Simulation summary

Formula; Space group; Case; Method; Remark; Result
AgPdSn; F-43m; on the lattice of AgAuSn; r²SCAN; -; "elastic tensor component C44 7.40 GPa; VRH Poisson's ratio 0.447; speed of sound (longitudinal, polycrystalline) 2.945 km/s; transverse elastic wave velocity in the polycrystal 0.916 km/s; elastic Debye temperature θD 110.2 K"
Sn2Ru; Fm-3m; -; HSE06; -; "elastic tensor component C44 28.25 GPa; VRH Poisson's ratio 0.389; speed of sound (longitudinal, polycrystalline) 4.269 km/s; transverse elastic wave velocity in the polycrystal 1.819 km/s; elastic Debye temperature θD 222.3 K"
AlGa5N2P4; P3m1; -; PET-MAD-S 1.6 (machine-learned potential); -; "elastic tensor component C44 54.09 GPa; VRH Poisson's ratio 0.256; estimated Vickers hardness (empirical correlation) 8.911 GPa; speed of sound (longitudinal, polycrystalline) 6.494 km/s; transverse elastic wave velocity in the polycrystal 3.722 km/s; elastic Debye temperature θD 477.5 K"
InGa2B2P5; R3m; -; MACE-MPA-0 (machine-learned potential); -; "elastic tensor component C44 32.72 GPa; VRH Poisson's ratio 0.319; estimated Vickers hardness (empirical correlation) 5.263 GPa; speed of sound (longitudinal, polycrystalline) 5.735 km/s; transverse elastic wave velocity in the polycrystal 2.959 km/s; elastic Debye temperature θD 376.6 K"
B2 AlPd; -; -; LDA; -; "elastic tensor component C44 92.31 GPa; VRH Poisson's ratio 0.359; speed of sound (longitudinal, polycrystalline) 5.672 km/s; transverse elastic wave velocity in the polycrystal 2.662 km/s; elastic Debye temperature θD 371.8 K"
Hf2NbMn3; R-3m; -; MACE-MPA-0 (machine-learned potential); -; "elastic tensor component C44 43.98 GPa; VRH Poisson's ratio 0.345; speed of sound (longitudinal, polycrystalline) 4.817 km/s; transverse elastic wave velocity in the polycrystal 2.345 km/s; elastic Debye temperature θD 312.9 K"
SrPb4Te5; R-3m; -; PET-MAD-S 1.6 (machine-learned potential); -; "elastic tensor component C44 34.99 GPa; VRH Poisson's ratio 0.270; speed of sound (longitudinal, polycrystalline) 3.020 km/s; transverse elastic wave velocity in the polycrystal 1.696 km/s; elastic Debye temperature θD 170.9 K"
FeMnNbZr; F-43m; -; r²SCAN; -; "elastic tensor component C44 61.60 GPa; VRH Poisson's ratio 0.307; speed of sound (longitudinal, polycrystalline) 6.162 km/s; transverse elastic wave velocity in the polycrystal 3.250 km/s; elastic Debye temperature θD 439.6 K"
Cu3Pt4; I4/mmm; -; EAM (force field); -; "elastic tensor component C44 88.85 GPa; VRH Poisson's ratio 0.359; speed of sound (longitudinal, polycrystalline) 3.990 km/s; transverse elastic wave velocity in the polycrystal 1.869 km/s; elastic Debye temperature θD 264.6 K"
Mo8Al; I4/mmm; -; PET-OMat-S (machine-learned potential); -; "elastic tensor component C44 93.72 GPa; VRH Poisson's ratio 0.312; speed of sound (longitudinal, polycrystalline) 6.194 km/s; transverse elastic wave velocity in the polycrystal 3.239 km/s; elastic Debye temperature θD 431.3 K"
CuNa5O2Te; P4/mmm; -; MACE-MPA-0 (machine-learned potential); -; "elastic tensor component C44 11.50 GPa; VRH Poisson's ratio 0.289; speed of sound (longitudinal, polycrystalline) 4.284 km/s; transverse elastic wave velocity in the polycrystal 2.334 km/s; elastic Debye temperature θD 279.7 K"
Sc2RuAu; Fm-3m; on the lattice of Sc2RuPd; PBEsol; -; "elastic tensor component C44 67.17 GPa; VRH Poisson's ratio 0.404; speed of sound (longitudinal, polycrystalline) 4.736 km/s; transverse elastic wave velocity in the polycrystal 1.898 km/s; elastic Debye temperature θD 251.5 K"
Al2Ga4InN7; R3m; -; MACE-MPA-0 (machine-learned potential); -; "elastic tensor component C44 74.75 GPa; VRH Poisson's ratio 0.262; estimated Vickers hardness (empirical correlation) 13.73 GPa; speed of sound (longitudinal, polycrystalline) 7.215 km/s; transverse elastic wave velocity in the polycrystal 4.095 km/s; elastic Debye temperature θD 593.1 K"
Hf2MgC; R3m; using the MgTi2C cell parameters; r²SCAN; -; elastic tensor component C44 -16.11 GPa
HgCsCl3; Pm-3m; using the CsPbCl3 cell parameters; r²SCAN; doubtful: a control may not isolate what it is meant to, or may not be quite as described; elastic tensor component C44 8.44 GPa
Mg3BeTe4; P-4m2; -; SevenNet-0 (machine-learned potential); -; "elastic tensor component C44 19.01 GPa; VRH Poisson's ratio 0.339; speed of sound (longitudinal, polycrystalline) 4.016 km/s; transverse elastic wave velocity in the polycrystal 1.981 km/s; elastic Debye temperature θD 210.2 K"
GaPd3; Pm-3m; -; PBEsol; -; "elastic tensor component C44 80.96 GPa; VRH Poisson's ratio 0.373; speed of sound (longitudinal, polycrystalline) 4.811 km/s; transverse elastic wave velocity in the polycrystal 2.168 km/s; elastic Debye temperature θD 299.5 K"
Al2Ga6Se5S3; P3m1; -; PET-MAD-S 1.6+D3(BJ) (machine-learned potential); -; "elastic tensor component C44 9.64 GPa; VRH Poisson's ratio 0.256"
Pt2NiCo; P-6m2; -; SevenNet-l3i5 (machine-learned potential); -; "elastic tensor component C44 63.13 GPa; VRH Poisson's ratio 0.358; speed of sound (longitudinal, polycrystalline) 4.395 km/s; transverse elastic wave velocity in the polycrystal 2.068 km/s; elastic Debye temperature θD 290.6 K"
Li2MoSe4; Fd-3m; -; PBEsol+U; -; "elastic tensor component C44 11.44 GPa; VRH Poisson's ratio 0.312; speed of sound (longitudinal, polycrystalline) 3.337 km/s; transverse elastic wave velocity in the polycrystal 1.745 km/s; elastic Debye temperature θD 205.4 K"
Cd2GeTe4; I-42m; -; MACE-MPA-0 (machine-learned potential); -; "elastic tensor component C44 14.80 GPa; VRH Poisson's ratio 0.272; speed of sound (longitudinal, polycrystalline) 2.501 km/s; transverse elastic wave velocity in the polycrystal 1.400 km/s; elastic Debye temperature θD 139.6 K"
GaMnNb; I4mm; -; MACE-MPA-0 (machine-learned potential); -; "elastic tensor component C44 70.24 GPa; VRH Poisson's ratio 0.347; speed of sound (longitudinal, polycrystalline) 4.861 km/s; transverse elastic wave velocity in the polycrystal 2.352 km/s; elastic Debye temperature θD 321.9 K"
barium hexafluoroplumbate; R-3; -; PET-MAD-S 1.6+D3(BJ) (machine-learned potential); -; "elastic tensor component C44 15.30 GPa; VRH Poisson's ratio 0.269; speed of sound (longitudinal, polycrystalline) 3.480 km/s; transverse elastic wave velocity in the polycrystal 1.957 km/s; elastic Debye temperature θD 263.7 K"
Ru2AgCu4; R3m; -; SevenNet-0 (machine-learned potential); -; "elastic tensor component C44 15.99 GPa; VRH Poisson's ratio 0.407; speed of sound (longitudinal, polycrystalline) 3.963 km/s; transverse elastic wave velocity in the polycrystal 1.569 km/s; elastic Debye temperature θD 222.1 K"